| compound | space group | theory | E<sub>form</sub> [eV atom⁻¹] |
|---|---|---|---|
| Sc<sub>3</sub>As<sub>2</sub>Bi | P6<sub>3</sub>/mmc | DFT-r2SCAN | -1.35 |
| C<sub>6</sub>H<sub>18</sub>F<sub>2</sub>N<sub>2</sub>Pd | C2/m | rVV10 | -0.40 |
| Ni<sub>3</sub>Sn<sub>2</sub>Sb | P4/mmm | DFT-r2SCAN | 0.14 |
| RhNi2Cu2Al5 | P4mm | DFT-PBEsol | -0.57 |